We ran r²SCAN on PtIr3Mg2Ge4 (P-4m2) and found that its interband part of Im ε(ω) at a photon energy of 0.5 eV is 62, its interband part of Im ε(ω) at a photon energy of 0.75 eV is 46, its interband part of Im ε(ω) at a photon energy of 1 eV is 35, its interband part of Im ε(ω) at a photon energy of 1.25 eV is 30, its interband part of Im ε(ω) at a photon energy of 1.5 eV is 24 and its interband part of Im ε(ω) at a photon energy of 2 eV is 20.
We ran r²SCAN on BaAg2In2 (C2/c) and found that its interband part of Im ε(ω) at a photon energy of 3 eV is 8.9 and its interband part of Im ε(ω) at a photon energy of 5 eV is 3.8.
When AgCu2MnS4 (I-42m) is calculated with r²SCAN, the interband part of Im ε(ω) at a photon energy of 3 eV is 6.8 and the interband part of Im ε(ω) at a photon energy of 5 eV is 2.7.
We ran r²SCAN on CaZrAl4 (F-43m) and found that its interband part of Im ε(ω) at a photon energy of 3 eV is 19 and its interband part of Im ε(ω) at a photon energy of 5 eV is 9.3.
We ran r²SCAN on Al4Pt4Sr3 (I-43m) and found that its interband part of Im ε(ω) at a photon energy of 0.5 eV is 65, its interband part of Im ε(ω) at a photon energy of 0.75 eV is 47, its interband part of Im ε(ω) at a photon energy of 1 eV is 27, its interband part of Im ε(ω) at a photon energy of 1.25 eV is 21, its interband part of Im ε(ω) at a photon energy of 1.5 eV is 16 and its interband part of Im ε(ω) at a photon energy of 2 eV is 24.
When Bi3Zr10Sb3 (P-62m) is calculated with r²SCAN, the interband part of Im ε(ω) at a photon energy of 0.5 eV is 61, the interband part of Im ε(ω) at a photon energy of 0.75 eV is 38, the interband part of Im ε(ω) at a photon energy of 1 eV is 33, the interband part of Im ε(ω) at a photon energy of 1.25 eV is 28, the interband part of Im ε(ω) at a photon energy of 1.5 eV is 28 and the interband part of Im ε(ω) at a photon energy of 2 eV is 17.
We ran r²SCAN on Sn5Mg3 (P4/mmm) and found that its interband part of Im ε(ω) at a photon energy of 0.5 eV is 140, its interband part of Im ε(ω) at a photon energy of 0.75 eV is 76, its interband part of Im ε(ω) at a photon energy of 1 eV is 63, its interband part of Im ε(ω) at a photon energy of 1.25 eV is 39, its interband part of Im ε(ω) at a photon energy of 1.5 eV is 31 and its interband part of Im ε(ω) at a photon energy of 2 eV is 19.
We ran r²SCAN+rVV10 on La4As3Se (I4/mmm) and found that its interband part of Im ε(ω) at a photon energy of 0.5 eV is 2.2, its interband part of Im ε(ω) at a photon energy of 0.75 eV is 0.59, its interband part of Im ε(ω) at a photon energy of 1 eV is 0.27, its interband part of Im ε(ω) at a photon energy of 1.25 eV is 0.34, its interband part of Im ε(ω) at a photon energy of 1.5 eV is 1.5 and its interband part of Im ε(ω) at a photon energy of 2 eV is 6.4.
We ran r²SCAN+rVV10 on PdGe4 (P4/nbm) and found that its interband part of Im ε(ω) at a photon energy of 3 eV is 15 and its interband part of Im ε(ω) at a photon energy of 5 eV is 7.5.
We ran r²SCAN+rVV10 on AgPrSb2 (P4/nmm) and found that its interband part of Im ε(ω) at a photon energy of 0.5 eV is 21, its interband part of Im ε(ω) at a photon energy of 0.75 eV is 17, its interband part of Im ε(ω) at a photon energy of 1 eV is 14, its interband part of Im ε(ω) at a photon energy of 1.25 eV is 14, its interband part of Im ε(ω) at a photon energy of 1.5 eV is 17 and its interband part of Im ε(ω) at a photon energy of 2 eV is 15.
When Zn5AgRh4 (P4/mmm) is calculated with r²SCAN, the interband part of Im ε(ω) at a photon energy of 0.5 eV is 44, the interband part of Im ε(ω) at a photon energy of 0.75 eV is 27, the interband part of Im ε(ω) at a photon energy of 1 eV is 23, the interband part of Im ε(ω) at a photon energy of 1.25 eV is 19, the interband part of Im ε(ω) at a photon energy of 1.5 eV is 17 and the interband part of Im ε(ω) at a photon energy of 2 eV is 17.
We ran r²SCAN on Sr2AgSn3 (Fmmm) and found that its interband part of Im ε(ω) at a photon energy of 3 eV is 12 and its interband part of Im ε(ω) at a photon energy of 5 eV is 4.9.
We ran r²SCAN on CoFe2Mn (I4/mmm) and found that its interband part of Im ε(ω) at a photon energy of 3 eV is 24 and its interband part of Im ε(ω) at a photon energy of 5 eV is 7.5.
We ran r²SCAN on β-Cu3Ti and found that its interband part of Im ε(ω) at a photon energy of 0.5 eV is 54, its interband part of Im ε(ω) at a photon energy of 0.75 eV is 39, its interband part of Im ε(ω) at a photon energy of 1 eV is 28, its interband part of Im ε(ω) at a photon energy of 1.25 eV is 24, its interband part of Im ε(ω) at a photon energy of 1.5 eV is 23 and its interband part of Im ε(ω) at a photon energy of 2 eV is 20.
When Mo2N3 (Cm) is calculated with r²SCAN, the interband part of Im ε(ω) at a photon energy of 3 eV is 15 and the interband part of Im ε(ω) at a photon energy of 5 eV is 13.
When Pt6Ca2Si3 (P-62m) is calculated with r²SCAN, the interband part of Im ε(ω) at a photon energy of 3 eV is 14 and the interband part of Im ε(ω) at a photon energy of 5 eV is 4.6.